Calculated properties

Formula & Symmetry & Case & Method & K$_0$ [GPa] & measured \\
\hline
In$_2$GaAl$_2$P$_5$ & R3m & - & SevenNet-l3i5 (machine-learned potential) & 64 & - \\
InGaSe$_2$ & P6$_3$mc & - & PET-OMAD-S+D3(BJ) (machine-learned potential) & 35 & - \\
ScIn$_2$Al$_3$N$_6$ & P3m1 & - & MACE-MPA-0 (machine-learned potential) & 158 & - \\
zinc(II) selenide (ZnSe) & P6$_3$mc & on the lattice of ZnS & Stillinger-Weber (force field) & 240 & unstrained ZnSe (zincblende, F-43m): bulk modulus 62 GPa (ultrasonic) \\
NbMo & Pm$\bar{3}$m & on the lattice of WMo & DFT-PBE & 266 & - \\
rock salt mercuric sulfide & Fm$\bar{3}$m & on the lattice of CdS & DFT-PBEsol & 102 & unstrained HgS (cinnabar): bulk modulus 19.4 GPa (isothermal, powder XRD) \\
ZnIn$_2$S$_2$Se$_2$ & Cmm2 & - & SevenNet-0+D3(BJ) (machine-learned potential) & 38 & - \\
TiMnFe$_4$ & P$\bar{6}$m2 & - & MACE-MPA-0 (machine-learned potential) & 118 & - \\
KTlCl$_2$ & P$\bar{3}$m1 & - & DFT-PBE & 22 & - \\
RuCoAl$_2$ & P4/mmm & - & DFT-PBEsol & 204 & - \\
HfVH3 & Cmcm & - & MACE-MPA-0 (machine-learned potential) & 139 & - \\
Li$_6$CSe & P$\bar{6}$m2 & - & DFT-PBE & 35 & - \\
Ga3Al3P5As & P3m1 & - & GFN1-xTB (tight binding) & 61 & - \\
Pb$_2$ZrHfO$_6$ & Cm & - & SevenNet-l3i5 (machine-learned potential) & 119 & - \\
w-boron nitride & - & - & DFT-PBEsol & 387 & bulk modulus 400 GPa (wurtzite, 300 K) \\
BaSrTiSnO$_6$ & F$\bar{4}$3m & - & DFT-PBEsol & 167 & - \\
zinc blende hafnium monocarbide & - & - & PET-OMat-S (machine-learned potential) & 154 & HfC (Fm-3m): bulk modulus 241 GPa (298 K) \\
HfTaNbZrO$_8$ & Cmm2 & - & PET-OMat-S (machine-learned potential) & 203 & - \\
NbWSi & P$\bar{6}$2m & - & DFT-PBEsol & 246 & - \\
Fe$_2$CoPt & Pmmm & - & MACE-MPA-0 (machine-learned potential) & 191 & - \\
MgZnSn$_2$O$_6$ & R3 & - & DFT-PBEsol & 156 & - \\
TiMo & Pm$\bar{3}$m & - & DFT-PBE & 178 & - \\
wurtzite silicon carbide & - & started as wurtzite & Tersoff (force field) & 241 & SiC (3C, F-43m): bulk modulus 227 GPa (Raman) \\
Li$_3$Ge & Fm$\bar{3}$m & - & DFT-PBE & 33 & - \\